First-principles data

Within r²SCAN, Rb2AgIn7 (P-4m2) is found to have a volume of 30 Å³/atom. Hf2MoIn (Fm-3m) was studied in r²SCAN, where its formation energy equals -0.2 eV/atom. rhombohedral ordered Cd0.8Zn0.2Te (#160) was studied in r2SCAN+rVV10, where its formation energy equals -0.5 eV/atom. hexagonal Sb2Si3O9 (#176) was studied in the study of doping limits (r2SCAN+rVV10, against HSE06's band edges), where its p-type doping limit above the valence-band top equals 0.58 eV. monoclinic Na2BeB2O5 (#15) was studied in r2SCAN+rVV10, where its electrons' distance to the next band at their edge equals 1.67 eV, its holes' least distance to the next band, among the states near their edge equals 0.00 eV, its hole mass in the lightest direction equals 4.39 mₑ, its hole mass in the heaviest direction equals 18.79 mₑ, its distance from the holes' edge to the other spin's equals 0.00 eV and its holes' distance to the next band at their edge equals 0.15 eV. orthorhombic MnTeO3 (#62) was studied in r2SCAN+U, where its formation energy equals -1.5 eV/atom. Within r2SCAN+rVV10, CsHg (P-1) is found to have an elongation of the equilibrium shape of 1.02, a flatness of the equilibrium shape of 1.091, a share of the equilibrium shape on its main form of face of 24 %, a mean surface energy of the equilibrium shape of 0.20 J/m² and a formation energy of a 5 nm particle of -0.166 eV per atom. hexagonal V16CuGa7C8 (#187) (nonmagnetic calculation) was studied in r²SCAN, where its density equals 6.46 g/cm³, its cohesive energy equals 5.54 eV/atom and its states at Fermi level equals 0.539 per eV per atom.